Calculated properties

## monoclinic hafnium dioxide (No. 14), W atom occupying a Hf lattice site complexed with a Si atom occupying a Hf lattice site, net magnetization 1 μB (q = +1), 2 μB (q = 0), metastable geometry for q = +1
r2SCAN results
remark: such values missed their lab check
relaxation energy in charge state +1, from the equilibrium geometry of charge state 0: 0.83 eV
Huang–Rhys factor for lattice relaxation after the charge-state change 0 → +1, evaluated in charge state +1: 16
effective phonon energy at charge +1, +1/0 configuration coordinate: 41 meV
relaxation energy in charge state 0, from the equilibrium geometry of charge state +1: 0.85 eV
Huang–Rhys factor for lattice relaxation after the charge-state change +1 → 0, evaluated in charge state 0: 18
effective phonon energy at charge 0, +1/0 configuration coordinate: 40 meV

## amorphous gallium-zinc oxide (1:1 Ga:Zn), Ga atom (bonded to 4 O at 1.84 to 1.88 Å), non-defective cell, melt-quench realization 5
LAK on r2SCAN geometries results
remark: such values missed their lab check; a learned potential made the glass
⁷¹Ga C_Q: 17.5 MHz

## Sb_Si substituent at a Si dangling-bond site with three N back-bonds near the Si3N4/polar-GaN interfaces, interface 2, GaN (000-1) (N face)/amorphous Si3N4, d = 1.0 Å into the Si3N4
TASK results
remark: one site in one model; one charge is only metastable; the glass itself may hold the carrier; the same calculation in HSE06 missed its lab check
thermodynamic charge transition level ε(0/-1) referenced to the GaN valence band maximum: 3.97 eV
thermodynamic charge transition level ε(0/-2) referenced to the GaN valence band maximum: 3.88 eV
thermodynamic charge transition level ε(-1/-2) referenced to the GaN valence band maximum: 3.79 eV

## otherwise clean Si(111)-2×2 with adatoms, reaction Br* + H* → HBr(g) (recombinative desorption) at an adatom and the nearest rest atom (Ge-Br and Ge-H), computational cell spanning 1.54 nm^2
r2SCAN+rVV10 results
zero-point energy correction to ΔE, products separated: -0.08 eV

## diamond cubic elemental silicon, substitutional S dopant complexed with a substitutional Pt dopant, charge 0, spin 1, about C3v symmetry, nucleus: Si with 4 Si at 2.36 Å, 7.7 Å from the atom with the most spin, mean of 6 alike
HSE06 results
remark: the ground state is unsure; sensitive to the k-mesh; rough, as it's sensitive to the k-mesh; the isotropic part lacks core polarization
Fermi-contact hyperfine coupling a for silicon-29: -3.79 MHz
²⁹Si anisotropic hyperfine parameter b (with A∥ = a + 2b): -0.80 MHz

## α-cristobalite SiO2(101) with 4.9 single silanols per nm², band of the Si-O stretch of OH bonded to Hf and Si (mixed with the torsion of OH bonded to Si; 2 modes per cell) at the reacting site before the step Hf-O-H* + HfCl4 → Hf-O-HfCl3* + HCl (earlier: HfCl4 binds at O-H and loses Cl as HCl, then H2O replaces the grafted group's Cl with OH, releasing HCl (three times)), 1.6 nm² cell
r2SCAN+rVV10 results
remark: such values missed their lab check in r2SCAN+rVV10
harmonic freq. (intensity-weighted avg.): 843 cm⁻¹
harmonic freq. (deuterated, H → D): 779 cm⁻¹

## aqueous Si(SiH3)(OH)2-H + NH2O⁻ reaction (Si-H cleavage, Si cluster model), 1 M etchant, 3 more waters treated explicitly, associative channel
r2SCAN-D4/SMD//B3LYP-D4 results
remark: this method missed its lab check
complexation free energy at 25 °C (reactant complex minus separated reactants): -31.5 kJ/mol
G(TS1) − G(separated reactants) for Si–O bond formation with H transfer at 25 °C: -3.1 kJ/mol
free energy of intermediate 1 (adduct) at 25 °C with respect to the separated reactants: -11.6 kJ/mol
ΔG(isolated reactants → transition state 2) for cleavage of the Si–H bond at 25 °C: 31.5 kJ/mol
Gibbs free energy of the second intermediate (bond cleaved, new group on the central atom) relative to the separated reactants at 25 °C: -6.1 kJ/mol
relative Gibbs energy of the third transition state (hydrogen transfer, 25 °C, separated reactants = 0): -2.9 kJ/mol

## Ta/Au(111) (single adatom, 1.5% biaxial tensile strain)
r2SCAN+rVV10 results
remark: the adatom is metastable, as it's lower once it enters or rearranges the surface
nearest Au neighbor distance at the minimum-energy binding site: 2.48 Å
zad − z_top(clean) at the lowest-energy site: 1.42 Å
net atomic charge from Bader analysis at the most stable site: 1.35 e
abs(μ_spin) on the adatom (Hirshfeld, lowest site): 1.06 Bohr magnetons

## amorphous indium gallium zinc oxide with an atomic ratio of In:Ga:Zn = 1:2:1, Ga atom (bonded to 5 O; to 4 O without the defect; 3.07 Å from the defect) at an O vacancy holding one H (charge +1; as H on metal; the missing O was bonded to 1 In and 2 Ga; nearest metals Ga at 1.8 Å, In at 2.3 Å, Zn at 2.8 Å, Zn at 2.8 Å and Zn at 3.1 Å)
LAK on r2SCAN geometries results
remark: such values missed their lab check; a learned potential made the glass
⁷¹Ga C_Q: 18.7 MHz

## homogeneous gas-phase protolytic reaction between MoCl2I3 and HI producing MoClI4 and HCl
ωB97M-V//ωB97X-D3(BJ) results
remark: this method missed its lab check on activation energies
enthalpy of activation at 298 K (doublet pathway, from separated reactants): 45.6 kJ/mol

## α-gallium(III) nitride, Mn atom occupying a Ga lattice site complexed with a Li atom occupying a Ga lattice site, charge -2, spin 2, about Cs symmetry, nucleus: Ga with 4 N at 1.89 to 1.97 Å, 3.13 Å from the atom with the most spin, mean of 2 alike
DD-PBE0 on HSE06 geometries results
nuclear quadrupole coupling constant (NQCC) of gallium-69: -21.3 MHz
Voronoi spin population of the atom: 0.007 electrons

## C_O with added H near the a-SiO2/a-InGaZnO4 interface, z = 1.2 Å into amorphous SiO2, with z = 0 at interface 1
TASK results
remark: one site in one model; a metastable level in HSE06; includes a wider rearrangement of the stack; an unsure charge correction; its depth differs with its charge; the same calculation in HSE06 missed its lab check
+2/+1 trap level above the valence band edge of amorphous InGaZnO4: 0.56 eV